DFT results

crystal	case	functional	remark	ΔE_elec of the reactant complex vs. separated reactants [kJ mol⁻¹]	electronic energy of the transition state relative to the separated reactants (Ge-F forms, Ge-H breaks and H transfer) [kJ/mol]	electronic energy of the post-reactive complex measured from the reactants at infinite separation [kJ mol⁻¹]
splitting of the Ge–H bond in GeH(GeH3)2–H (a cluster mimicking Ge) on reaction with HF under aqueous conditions	with 6 extra water molecules treated explicitly, 1 mol L⁻¹ etchant, direct pathway involving no adduct	ωB97M-V/SMD//B3LYP-D4	this method missed its lab check	-25.7	83.1	-19.6